Calculated properties

Q: What does r2SCAN give for Sr4IrIn (C2/c)?
A: The calculated density is 5.17 g/cc, the signed distance to the hull of all other phases (positive above) is 40 meV/atom, the E_coh per atom is 3.10 eV/atom and the total DOS at the Fermi energy is 0.41 per eV per atom.

Task: estimate the r2SCAN result for ScTiBe2Ge2 (P-3m1).
Answer: calculated density 4.93 g/cc, signed distance to the hull of all other phases (positive above) 25 meV/atom, E_coh per atom 4.56 eV/atom and total DOS at the Fermi energy 0.38 per eV per atom

Task: estimate the r2SCAN result for NaCaIn2S4 (Imma).
Answer: calculated density 3.94 g/cc, signed distance to the hull of all other phases (positive above) 133 meV/atom, E_coh per atom 3.68 eV/atom and total DOS at the Fermi energy 0.21 per eV per atom

Task: estimate the PBEsol result for DyMg2Ir3 (P-3m1).
Answer: calculated density 13.43 g/cc and total DOS at the Fermi energy 0.43 per eV per atom